Simulation summary

A slab cut parallel to the (100) plane of InPt2Pr2 (≈8-Å-thick layer) was studied in PBEsol, where its near-Fermi-level density of states (DOS, window half-width ≈ 0.2 eV) equals 2.994 states/eV per atom, its spin polarisation in the vicinity of the Fermi level equals 80.26 % and its highest spin moment of any atom equals 2.209 μ_B. Within HSE06, a slab cut parallel to the (110) plane of Mo2Ti (thickness of about 11 Å, with substitution of the outermost Ti by Al) is found to have a near-Fermi-level density of states (DOS, window half-width ≈ 0.2 eV) of 0.653 states/eV per atom. The (001) face of Mo2W2V7 [No. 12] (17.1 Å thick film) was studied in optPBE-vdW, where its near-Fermi-level density of states (DOS, window half-width ≈ 0.2 eV) equals 0.979 states/eV per atom. Within PBEsol, the (100) face of Pt6IrFe [No. 139] (7.7 Å thick film) is found to have a near-Fermi-level density of states (DOS, window half-width ≈ 0.2 eV) of 1.164 states/eV per atom, a spin polarisation in the vicinity of the Fermi level of 13.06 % and a highest spin moment of any atom of 3.261 μ_B. The (010) face of NiHfGe [No. 62] (9.6 Å thick film) was studied in r2SCAN, where its near-Fermi-level density of states (DOS, window half-width ≈ 0.2 eV) equals 0.631 states/eV per atom. The (10-10) face of Al3AuSc2 [No. 194] (9.3 Å thick film) was studied in PBEsol, where its near-Fermi-level density of states (DOS, window half-width ≈ 0.2 eV) equals 0.903 states/eV per atom. Within AM05, the (100) face of AlGa2Ru3 [No. 65] (6.3 Å thick film) is found to have a near-Fermi-level density of states (DOS, window half-width ≈ 0.2 eV) of 1.032 states/eV per atom. Within PBEsol, the (0001) surface of Au3ZnSn3 [R-3] (11.5 Å film) is found to have a near-Fermi-level density of states (DOS, window half-width ≈ 0.2 eV) of 0.458 states/eV per atom. Within PBEsol, the (0001) face of In3ZrHf3 [No. 176] (12.5 Å thick film) is found to have a near-Fermi-level density of states (DOS, window half-width ≈ 0.2 eV) of 0.948 states/eV per atom. The (10-10) face of Ni3PdSc4 [No. 166] (5.2 Å thick film) was studied in HSE06, where its near-Fermi-level density of states (DOS, window half-width ≈ 0.2 eV) equals 0.500 states/eV per atom. Within PBEsol, a slab cut parallel to the (11-20) plane of RhBaTeO6 (~8 Å thick, indexed on the ordered crystal's axes, outermost O replaced by Se) is found to have a near-Fermi-level density of states (DOS, window half-width ≈ 0.2 eV) of 0.397 states/eV per atom, a spin polarisation in the vicinity of the Fermi level of 45.92 % and a highest spin moment of any atom of 0.226 μ_B. Within HISS, Al2Ru3Ti [No. 123] is found to have a near-Fermi-level density of states (DOS, window half-width ≈ 0.2 eV) of 0.315 states/eV per atom. The (11-20) face of AlAuNb [No. 194] (6.6 Å thick film) was studied in PBEsol, where its near-Fermi-level density of states (DOS, window half-width ≈ 0.2 eV) equals 0.623 states/eV per atom. Cr4Mo3 [No. 139] was studied in HSE06, where its near-Fermi-level density of states (DOS, window half-width ≈ 0.2 eV) equals 0.464 states/eV per atom. The (10-10) face of AuPt2Ba6 [No. 162] (13.7 Å thick film) was studied in PBEsol, where its near-Fermi-level density of states (DOS, window half-width ≈ 0.2 eV) equals 0.733 states/eV per atom. Within PBEsol, the (100) face of AlNiScN [No. 129] (6.6 Å thick film) is found to have a near-Fermi-level density of states (DOS, window half-width ≈ 0.2 eV) of 0.565 states/eV per atom.